[HSE06] Sr2LuInTe4 (P2/m): formation energy from the elements = -1.4 eV per atom
[r2SCAN] Rh5NiAl6 (Cmmm, orthorhombic): Debye temperature from elastic constants = 472.0 K